Crystal, Symmetry, System, Method, Remark, "Equilibrium activation energy for diffusion by the Ru vacancy mechanism, relative to its most stable site (Ru-rich limit) [eV]", "Equilibrium activation energy Q for diffusion via Al vacancies in the Ru-rich limit, measured from its lowest-energy site [eV]", "Equilibrium activation energy Q for diffusion via Ru vacancies in the Al-rich limit, measured from its lowest-energy site [eV]", "Equilibrium activation energy for diffusion by the Al vacancy mechanism, relative to its most stable site (Al-rich limit) [eV]"
Ru2Al3, I4/mmm, "Sn impurity, chemical-potential range limited by precipitation of the pure elements or by vacancies forming spontaneously, without other compounds as competing phases", PBEsol on r²SCAN geometries, the same calculation in r2SCAN missed its lab check; this route is in doubt, 8.05, 3.12, 3.75, 4.42